DFT results

According to r²SCAN ΔSCF on HSE06 geometries, a Si atom (bonded to 1 H at 1.48 Å and 3 Si at 2.31 to 2.35 Å; bonded to the added H; 2.0 Å into the Si from the interface) at N on Si's site with added H (charge 0; 3.5 Å into the Si from the interface) in a stack of SiO2 on Si(001) (remark: atoms' shifts narrowly missed their lab check; one small model of the interface; the frozen core made Si's shifts 12% too large in test molecules) has a binding-energy shift of the Si 2p photoemission line from its mean position in the defect-free Si interior of -0.09 eV.